Simulation summary

DFT-r2SCAN gives an O atom (bonded to 2 In and 1 Ga at 1.84 to 2.12 Å) in amorphous In-Ga oxide (In:Ga = 1:1) (defect-free, quenched sample 8) (remark: such values missed their lab check; a learned potential made the glass) a C_Q (e²qQ/h) of ¹⁷O of 3.75 MHz and an EFG asymmetry parameter η of 0.87. DFT-r2SCAN predicts that a Zn atom (bonded to 4 O; 3.78 Å from the defect) at interstitial H (charge -1; as H on metal; nearest metals Zn at 1.7 Å, Zn at 1.8 Å, Zn at 2.2 Å, Zn at 2.7 Å and Zn at 2.7 Å) in indium zinc oxide (amorphous, 1 In per 5 Zn) (remark: not checked against measurements; a learned potential made the glass; usually not the lowest form at this charge; without the cell's charged background, about 0.2 eV higher per unit of positive charge; with the core hole its sign may differ) has a ΔE<sub>B</sub>(Zn 1s, initial state) with respect to the pristine-film Zn average of -0.33 eV and a Zn 1s binding energy shift in the initial-state approximation, relative to the same atom without the defect of -0.16 eV. PBE0-D3(BJ)/SMD//B3LYP-D4 predicts that Zr–N bond cleavage in Zr(OH)<sub>3</sub>-NHZr(OH)<sub>3</sub> (a cluster model of an oxidized zirconium nitride surface) by HCl in aqueous solution (3 further explicit waters, etchant at 1 mol/L, its parts already together, a path on which the metal first binds the new group) (remark: this method missed its lab check; includes the metal's uptake of water; the metal may hold too few waters; forms with a further bridge, which can be much lower, were left out) has a free energy of the second transition state (Zr–N bond breaking) relative to the isolated reactants at 25 °C of -113.6 kJ/mol. HSE06 on r²SCAN+rVV10 geometries predicts that wurtzite-type GaN with lithium substituted on 8.33% and phosphorus on 8.33% of the cation sites (stress-free, one quasi-random Ga40Li4P4N48 cell, uniform polarization reversal through the layered hexagonal structure) (remark: not checked against measurements) has an activation barrier for ferroelectric switching of 365.5 meV per formula unit. r²SCAN on HSE06 geometries gives the Ca–F complex (Ca<sub>Hf</sub>–F<sub>O</sub>) in baddeleyite-type HfO<sub>2</sub> (charge 0, spin 1/2, on the O site with 3 Hf at a mean 2.08 Å, about C1 symmetry) (remark: this charge is never the stable one) a net spin magnetization summed over all Ca sites of 0.01 electrons, a net spin magnetization summed over all F sites of 0.00 electrons, a net spin magnetization summed over all Hf sites of -0.02 electrons and a net spin magnetization summed over all O sites of 1.01 electrons. DD-r²SCAN predicts that the P–vacancy complex (P<sub>Si</sub>–V<sub>Si</sub>) in alpha-quartz SiO<sub>2</sub> (space group P3<sub>2</sub>21) (net spin 2 μB at charge +1 and 1 μB at charge 0) (remark: one vibration describes it poorly; from an extrapolated curve; such barriers missed their lab check, and real ones can be far lower) has a classical h⁺ capture barrier (CCD curve crossing, q<sub>initial</sub> = 0) of 0.84 eV. r²SCAN+rVV10 predicts that one N2 molecule in SiOₓ glass (x = 1.5, simulated as Si<sub>44</sub>O<sub>66</sub>) (at one cell's lowest site, centred 3 Å from the nearest atom of the undisturbed glass, closest contact N to O 2.96 Å, at rest) (remark: the glass is a bond-switching model; a lower site may be missing) has a harmonic vibrational frequency of the guest's highest mode with the glass atoms frozen of 2490 cm-1, a 2nd highest harmonic normal-mode frequency of the gas species with the glass network fixed of 150 cm-1, a 3rd highest guest harmonic frequency in the frozen-host approximation of 130 cm-1, a 4th largest harmonic wavenumber of the guest species with the host immobilized of 110 cm-1, a 5th largest harmonic wavenumber of the guest species with the host immobilized of 80 cm-1 and a 6th largest harmonic wavenumber of the guest species with the host immobilized of 70 cm-1. DFT (LDA) gives HfO<sub>2</sub>:(Sr,Ta) in the polar Pca2₁ phase, on 3.12% and 6.25% of cation sites respectively (stress-free, one quasi-random Hf29Ta2SrO64 cell, uniform polarization reversal with oxygen crossing the cation planes, through Pbcm) (remark: not checked against measurements) an activation barrier for ferroelectric switching of 154.8 meV per formula unit, a ΔE(reversed − initial), same dopant site occupancy of 0.0 meV per formula unit and a spontaneous polarization P<sub>s</sub> (half the switched charge along c) of 67.2 μC/cm². DFT-r2SCAN predicts that tetragonal (P42/nmc) Hf0.5Zr0.5O2 with Gd on 12.5% of the cation sites and compensating vacancies on 3.12% of the O sites (clamped to the polar phase's (111) plane at +2% biaxial strain, in its own lowest orientation, one quasi-random Hf14Zr14Gd4O62 cell) (remark: the same calculation in r2SCAN+rVV10 missed its lab check; the polar phase is strongly distorted; the tetragonal cell is distorted, and is tetragonal only on average) has an energy difference from the polar Pca2_1 film, E − E<sub>film</sub>(Pca2_1) of -18.3 meV per formula unit. optB88-vdW//rev-vdW-DF2 gives BH<sub>2</sub> adsorbed on Ru(0001) already carrying 6.9 Cl adatoms per square nanometre (1.02 nm² cell) (remark: the same calculation in rev-vdW-DF2 missed its lab check on clean surfaces) an E<sub>f</sub> (vs. BH<sub>3</sub>(g), H<sub>2</sub>(g)) of -1.41 eV and an adsorption energy relative to that on the clean surface (positive = destabilized) of 0.69 eV. transition-state theory on RPBE//r²SCAN+rVV10 predicts that the reaction AlCl2* → AlCl* + Cl* (decomposition of an adsorbed fragment; the group's Cl moves to a surface Si atom that is two bonds from its site, and its Al atom bonds to a surface Si atom that is bonded to its site) at the two atoms of one dimer (Si-AlCl2 and Si-Cl) on otherwise clean Si0.5Ge0.5(001)-2×1, strained to the lattice of Si (−2.0%) (2.36 nm² cell) (remark: r2SCAN+rVV10 missed its lab check on barriers; one random arrangement of the alloy; the surface rearranged as it relaxed) has a log10 of the rate constant in s⁻¹ at 400 °C of 11.6, a log10 of the rate constant in s⁻¹ at 600 °C of 11.6, a log10 of the rate constant in s⁻¹ at 800 °C of 11.6 and a log10 of the rate constant in s⁻¹ at 1000 °C of 11.7. PBEsol (partly with r²SCAN force constants) + T-matrix and Boltzmann transport predicts that the Co interstitial (Co<sub>i</sub>) in α-Al<sub>2</sub>O<sub>3</sub> (charge +1, 2 unpaired electrons, no free-carrier scattering, 1e20 defects/cm³, averaged over directions) (remark: the same calculation in r2SCAN missed its lab check on dopants that give free carriers; the defect's scattering is probably a little low; leaves out scattering by the defect's spin or reorientation) has a κ<sub>L</sub> at 200 K of 46.4 W/m·K, a κ<sub>L</sub> at 400 K of 20.7 W/m·K and a κ<sub>L</sub> at 600 K of 14.0 W/m·K. PBE0-D3(BJ)/SMD//B3LYP-D4 with no outer waters gives the aqueous conversion of [CeF4(OH)(H2O)2]⁻ (pentagonal bipyramidal, singlet) to [CeF4(OH)]⁻ (trigonal bipyramidal, singlet) (balanced by liquid water) (remark: not checked against measurements) a standard Gibbs energy change (ΔG°, 25 °C) of -17.9 kJ/mol. PBEsol at r²SCAN's lattice predicts that N on O's site next to Ti on In's site in bixbyite In2O3 (space group Ia-3) (charge 0, C1 symmetry, local vibrational mode: the 3rd highest of 3, mostly of atoms other than the defect's N, in a phonon gap) (remark: its lab check passed, but had no case like this; the structure may be metastable in r2SCAN; may lie within the host's longitudinal optical band) has a harmonic frequency of 257 cm-1. DFT-r2SCAN gives the F-H complex (off-center substitutional F at the Mo site, interstitial H) in Mo (space group Im-3m) (108-site supercell, 2.13 Å apart, sharing no host neighbours, F beside 5 Mo, H beside 3 Mo) (remark: not checked against measurements; may include binding to the vacancy beside F; the interaction reaches far, so further shells and periodic images may matter) a binding energy (positive for attraction) of 0.925 eV. LC-ωPBE-D3(BJ)/SMD//B3LYP-D4 predicts that the cleavage of the Si–Ge bond by HF in water for the Si(GeH<sub>3</sub>)(OH)<sub>2</sub>-GeH<sub>3</sub> cluster model of SiGe (6 further explicit waters, etchant at 1 mol/L, associative path) (remark: this method missed its lab check; the change with temperature is unreliable; ωB97M-V's barriers for Ge and SiGe are far above those from measured etch rates) has a per-bond log10 TST rate (rate in s⁻¹) for 1 M etchant at T = 80 °C of 1.2.